Calculated properties

Formula	Space group	Theory	Result
Sr₅Bi₃F	I4/mcm, no. 140	r2SCAN+rVV10	mean Bader basin volume (Sr) 22.0 Å³; mean Bader basin volume (Bi) 58.9 Å³; mean Bader basin volume (F) 16.6 Å³
Ba₃Te₂F₂	C2/m, no. 12	r2SCAN+rVV10 shifted to the HSE06 gap	refractive index at 589 nm (nearly perpendicular to the bc plane) 2.28; refractive index at 589 nm (along b) 2.40; refractive index at 589 nm (at 10° from c) 2.49
Rb3Br2Cl	P-3m1	r2SCAN+rVV10	nearest neighbours (Rb–Cl) 3.30 Å; nearest neighbours (Rb–Br) 3.41 Å
C₁₀H₆N₂O₄	P-1, no. 2	r2SCAN+rVV10 shifted to the HSE06 gap	refractive index at 589 nm (at 27° from a) 1.54; refractive index at 589 nm (at 33° from b) 2.26; refractive index at 589 nm (at 57° from c) 2.52
Nb6RuIn	Pm-3	r2SCAN	mean Bader basin volume (Nb) 16.6 Å³; mean Bader basin volume (Ru) 21.7 Å³; mean Bader basin volume (In) 20.5 Å³
BaZnAsO	P-3m1, no. 164	r2SCAN	volume 21.8 Å³/atom
Cu₂Au₆Zn	P4₂/mnm, no. 136	r2SCAN	interband ε2 (0.5 eV) 80; interband ε2 (0.75 eV) 31; interband ε2 (1 eV) 14; interband ε2 (1.25 eV) 8.0; interband ε2 (1.5 eV) 5.2; interband ε2 (2 eV) 4.4
ordered Hg₀.₅Zn₀.₅Se₀.₅S₀.₅	R3m, no. 160	r2SCAN+rVV10 shifted to the HSE06 gap	refractive index at long wavelengths 2.68; electronic permittivity 7.17; refractive index at 589 nm 2.82; birefringence at long wavelengths 0.075; birefringence at 589 nm 0.155; onset of direct absorption at 1 per μm 1.27 eV